DFT results

When KTlCl2 (P-3m1) is calculated with RPBE, the compression modulus is 15 GPa. We ran DFT-PBEsol on 4H-copper and found that its compression modulus is 166 GPa. As measured, Cu (Fm-3m) has a bulk modulus of 137 GPa (300 K). When TiCoAl2 (Pmn21) is calculated with PET-OMat-S (machine-learned potential), the compression modulus is 127 GPa. When SnZrN2 (Ima2) is calculated with PET-OMAD-S (machine-learned potential), the compression modulus is 76 GPa. When B2 MgSc (Pm-3m) is calculated with DFT-PBEsol, the compression modulus is 52 GPa. We ran MACE-MPA-0 (machine-learned potential) on L12 Pt3Fe (Pm-3m) (remark: not the ground state) and found that its compression modulus is 248 GPa. When PbZnSSe (P3m1) is calculated with PET-MAD-S 1.6 (machine-learned potential), the compression modulus is 21 GPa. When diamond-structure metallic lead is calculated with DFT (LDA), the compression modulus is 35 GPa. Measurements on Pb (Fm-3m) find a bulk modulus of 45.8 GPa. When BaHgF4 (R-3m) is calculated with PET-MAD-S 1.6 (machine-learned potential), the compression modulus is 72 GPa. We ran DFT-r2SCAN on BaCaTi2O6 (Fm-3m) and found that its compression modulus is 187 GPa. We ran DFT-PBE on Ag3ClBr2 (P-3m1) and found that its compression modulus is 40 GPa. We ran PET-MAD-S 1.6 (machine-learned potential) on Sc6InN7 (R-3m) and found that its compression modulus is 198 GPa.